First-principles data

formula, space group, case, method, result
Ti₂N₂O, No. 139, -, SevenNet-l3i5 (machine-learned potential), lowest optical phonon at the zone centre (negative if imaginary) 173.3 cm⁻¹
GeS₂, No. 152, "(0001) biaxial strain, ε = -0.75%", CHGNet 0.3.0 (machine-learned potential), lowest optical phonon at the zone centre (negative if imaginary) 55.75 cm⁻¹
Sr₂CN₂O, No. 166, -, DFT-PBEsol, lowest optical phonon at the zone centre (negative if imaginary) 74.98 cm⁻¹; mean electronic relative permittivity 3.536; long-wavelength refractive index (mean over directions) 1.880; birefringence (extraordinary less ordinary index) 0.286
Nb₂GaAl₃, No. 166, at 6 GPa, DFT-PBEsol, lowest optical phonon at the zone centre (negative if imaginary) 100.8 cm⁻¹
SrSnN2O8, C2/m, -, SevenNet-l3i5 (machine-learned potential), lowest optical phonon at the zone centre (negative if imaginary) -56.19 cm⁻¹
NaLi₂BiI₆, No. 146, "(0001) biaxial strain, ε = +3%", DFT-PBEsol, lowest optical phonon at the zone centre (negative if imaginary) 36.36 cm⁻¹; mean electronic relative permittivity 5.090; long-wavelength refractive index (mean over directions) 2.256; birefringence (extraordinary less ordinary index) -0.017
SrAgIn, No. 44, "(001) biaxial strain, ε = -1.5%", DFT-r2SCAN, lowest optical phonon at the zone centre (negative if imaginary) 56.12 cm⁻¹
GaAl₃N₄, No. 166, "ε_[11̄00] = +0.75%, uniaxial", DFT-r2SCAN, lowest optical phonon at the zone centre (negative if imaginary) 155.3 cm⁻¹; mean lattice thermal conductivity at 300 K 19.80 W/(m K); lattice thermal conductivity across the c axis at 300 K 23.48 W/(m K); lattice thermal conductivity along the c axis at 300 K 12.43 W/(m K); mean lattice thermal conductivity at 300 K with a single isotope of each element 19.93 W/(m K)
cubic CsCdCl3, Pm-3m, +4.5% biaxial strain in the (001) plane, BLYP, lowest optical phonon at the zone centre (negative if imaginary) -51.09 cm⁻¹
Cd2Hg2ZnS5, R3m, -, PET-MAD-S 1.6 (machine-learned potential), lowest optical phonon at the zone centre (negative if imaginary) 20.60 cm⁻¹
Sn₃TeSe₅, No. 146, "+1.5% equibiaxial strain in (0001), other strain components zero", r2SCAN+rVV10, lowest optical phonon at the zone centre (negative if imaginary) 58.58 cm⁻¹
W₂B, No. 140, "ε_[100] = +3%, uniaxial", DFT-HSE06, lowest optical phonon at the zone centre (negative if imaginary) -93.34 cm⁻¹